Computed values

We ran rVV10 on CI<sub>3</sub>F<sub>3</sub>Sn (space group C2/m) and found that its mean radius of the first coordination shell around the tin site is 2.275 Å.